First-principles data

Q: What does r2SCAN meta-GGA give for PtAs2 [Pnnm]?
A: The states at the Fermi level is 0.088 per eV per atom.

Q: What does r2SCAN meta-GGA give for TbNiIn [No. 189]?
A: The states at the Fermi level is 0.93 per eV per atom.

Q: What does r2SCAN meta-GGA give for La2NiIr3As4 [P-4m2]?
A: The states at the Fermi level is 0.49 per eV per atom.

Q: What does r2SCAN meta-GGA give for Sc5RuAl2 [No. 55]?
A: The states at the Fermi level is 0.66 per eV per atom.